Computed values

Q: What does HSE give for a neutral O vacancy (2-fold site) in Al3PO7 [R3m] (33-atom cell, from the pure elements) (remark: doubtful: two programs disagree under PBEsol)?
A: The ΔEf is 4.96 eV.

Q: What does r²SCAN give for the neutral Ga vacancy (site 1 of 3) in tetragonal Ba₂Ga₄PdZn₃ [P4̄m2] (30-atom host supercell, chemical potentials taken from the elemental phases)?
A: The ΔEf is 0.84 eV.

Q: What does vdW-DF2 give for the neutral Te vacancy in cubic HNa₃Te [Pm3̄m] (40-atom host supercell, chemical potentials taken from the elemental phases) (remark: doubtful: it includes the strain energy of another functional's geometry)?
A: The ΔEf is 4.62 eV.

Task: estimate the HSE result for the neutral Ti vacancy (6-fold site) in hexagonal C₂PtTi₃ [P6₃/mmc] (48-atom host supercell, chemical potentials taken from the elemental phases) (remark: doubtful: it includes the strain energy of another functional's geometry).
Answer: ΔEf 7.83 eV

Q: What does GGA-PBEsol give for a neutral Rh vacancy (14-fold site) in Ti2NbRh3 [P4/mmm] (24-atom cell, from the pure elements)?
A: The ΔEf is 2.35 eV.

Q: What does OFR2 give for the neutral Tl vacancy (5-fold site) in monoclinic Te₄Tl₄Zr [C2/m] (27-atom host supercell, chemical potentials taken from the elemental phases) (remark: doubtful: it includes the strain energy of another functional's geometry)?
A: The ΔEf is 1.15 eV.

Task: estimate the r2SCAN+D3(BJ) result for a neutral Cu interstitial defect in monoclinic HKO [P2₁/c] (24-atom host supercell, chemical potentials taken from the elemental phases).
Answer: ΔEf 3.94 eV

Task: estimate the PET-OMAD-S (machine-learned potential) result for a neutral Y interstitial in monoclinic CuSeY₂ [P2₁/m] (32-atom host supercell, chemical potentials taken from the elemental phases).
Answer: ΔEf 3.14 eV

Q: What does HSE give for a neutral Sb vacancy (site 1 of 2) in Al5AsSb4 [Imm2] (50-atom cell, from the pure elements) (remark: doubtful: it includes the strain energy of another functional's geometry)?
A: The ΔEf is 3.93 eV.

Task: estimate the HSE result for the neutral Pd vacancy (site 1 of 3) in tetragonal AuBa₂Pd₄Sb₃ [P4̄m2] (30-atom host supercell, chemical potentials taken from the elemental phases) (remark: doubtful: it includes the strain energy of another functional's geometry).
Answer: ΔEf 1.45 eV

Q: What does DFT-LDA give for a neutral O interstitial defect in monoclinic HfMoPt₄Si₆ [Pm] (24-atom host supercell, chemical potentials taken from the elemental phases) (remark: doubtful: it includes the strain energy of another functional's geometry)?
A: The ΔEf is -2.36 eV.

Task: estimate the r²SCAN result for a neutral Cu antisite on the In site in orthorhombic Cu₃InO₂ [Ibam] (36-atom host supercell, chemical potentials taken from the elemental phases).
Answer: ΔEf 0.61 eV

Q: What does r²SCAN give for a neutral Al antisite on the Ti site (next to 3 Al, 3 Ni, 5 Ru and 3 Ti) in trigonal AlNiRu₂Ti₂ [P3m1] (36-atom host supercell, chemical potentials taken from the elemental phases)?
A: The ΔEf is -0.43 eV.

Task: estimate the HSE result for the neutral N vacancy (site 2 of 3) in monoclinic Al₄Ga₂N₃P₃ [Cm] (24-atom host supercell, chemical potentials taken from the elemental phases) (remark: doubtful: it includes the strain energy of another functional's geometry).
Answer: ΔEf 3.58 eV

Q: What does HSE give for the neutral Hf vacancy (14-fold site) in tetragonal Hf₂OZr₂ [P4/mmm] (40-atom host supercell, chemical potentials taken from the elemental phases) (remark: doubtful: it includes the strain energy of another functional's geometry)?
A: The ΔEf is 2.92 eV.

Task: estimate the HSE result for the neutral Se vacancy (next to 1 Cu and 3 Pd) in tetragonal CuPd₅Se₈ [I4̄m2] (28-atom host supercell, chemical potentials taken from the elemental phases) (remark: doubtful: it includes the strain energy of another functional's geometry).
Answer: ΔEf 0.83 eV

Q: What does r2SCAN+D3(BJ)-ATM give for a neutral Ca interstitial in Ba3CaRu2O9 [P63/mmc] (30-atom cell, from the pure elements) (remark: not the ground state)?
A: The ΔEf is -0.52 eV.

Task: estimate the PET-OMAD-S (machine-learned potential) result for a neutral Ge vacancy (4-fold site) in TiCoGe2 [P4/nmm] (32-atom cell, from the pure elements).
Answer: ΔEf 2.73 eV

Q: What does vdW-DF-cx give for the neutral Mg vacancy (site 1 of 3) in hexagonal Mg₇Sb [P6̄m2] (magnesium-rich, 48 atoms/cell) (remark: doubtful: it includes the strain energy of another functional's geometry)?
A: The ΔEf is 0.93 eV.

Q: What does r²SCAN give for a neutral Ni antisite on the Al site in a sheet of AlNi₅Se₂ (32-atom host supercell, chemical potentials taken from the elemental phases)?
A: The ΔEf is 2.63 eV.

Task: estimate the HSE result for the neutral Ti vacancy in tetragonal PPt₅Ti [P4/mmm] (28-atom host supercell, chemical potentials taken from the elemental phases) (remark: doubtful: it includes the strain energy of another functional's geometry).
Answer: ΔEf 2.41 eV

Q: What does SCAN give for the neutral Se vacancy (site 2 of 6) in trigonal ordered Ga₀.₅Al₀.₅Te₀.₂₅Se₀.₇₅ [P3m1] (48-atom host supercell, chemical potentials taken from the elemental phases) (remark: doubtful: it includes the strain energy of another functional's geometry)?
A: The ΔEf is 3.24 eV.

Q: What does HSE give for the neutral Sn vacancy (site 3 of 6) in monoclinic GeSi₂Sn₃ [Cm] (36-atom host supercell, chemical potentials taken from the elemental phases) (remark: doubtful: it includes the strain energy of another functional's geometry)?
A: The ΔEf is 2.69 eV.

Task: estimate the r²SCAN result for a neutral O interstitial defect in trigonal Co₄NbW [P3̄m1] (36-atom host supercell, chemical potentials taken from the elemental phases).
Answer: ΔEf -1.28 eV

Task: estimate the HSE result for the neutral Ge vacancy (site 2 of 5) in triclinic ordered Sn₀.₃₁₂₅Ge₀.₃₁₂₅Si₀.₃₇₅ [P1] (32-atom host supercell, chemical potentials taken from the elemental phases) (remark: doubtful: it includes the strain energy of another functional's geometry).
Answer: ΔEf 1.28 eV

Q: What does r²SCAN give for a neutral Cu vacancy (next to 9 Cu and 4 Pt) in PtAgCu3 [I4mm] (45-atom cell, from the pure elements)?
A: The ΔEf is 1.09 eV.

Q: What does r²SCAN give for the neutral S vacancy in rhombohedral BiCsSTe [R3m] (28-atom host supercell, chemical potentials taken from the elemental phases)?
A: The ΔEf is 2.55 eV.

Q: What does OFR2 give for a neutral Ni antisite on the Pd site in cubic AlNiPdRh [F4̄3m] (32-atom host supercell, chemical potentials taken from the elemental phases) (remark: doubtful: it includes the strain energy of another functional's geometry)?
A: The ΔEf is 0.51 eV.

Q: What does r2SCAN+D3(BJ) give for a neutral Ca antisite on the Y site in tetragonal CaNSnY₂ [P4/mmm] (30-atom host supercell, chemical potentials taken from the elemental phases)?
A: The ΔEf is 0.02 eV.

Q: What does r2SCAN+SOC give for a neutral Nb antisite on the Ir site in tetragonal ordered Ta₀.₅Nb₂.₅Ir [P4̄m2] (32-atom host supercell, chemical potentials taken from the elemental phases) (remark: doubtful: it includes the strain energy of another functional's geometry)?
A: The ΔEf is 2.18 eV.

Q: What does PET-OMat-S (machine-learned potential) give for a neutral C-on-Si antisite in V2CSi [P63/mmc] (32-atom cell, from the pure elements)?
A: The ΔEf is 3.01 eV.

Task: estimate the vdW-DF-cx result for a neutral Ga antisite on the Al site (site 1 of 4) in orthorhombic Al₄As₆Ga₃Sb [Imm2] (28-atom host supercell, chemical potentials taken from the elemental phases) (remark: doubtful: it includes the strain energy of another functional's geometry).
Answer: ΔEf 0.34 eV